Computed values

| compound | symmetry | theory | theoretical gap between filled and empty bands at the mesh's k-points, which can be wider than the band gap (0 if under 0.1 eV) [eV] |
|---|---|---|---|
| CsRbCo2F8 | P4/nmm | r²SCAN | 1.29 |
| CdZnFe4O8 | Pmmn | r²SCAN | 0.75 |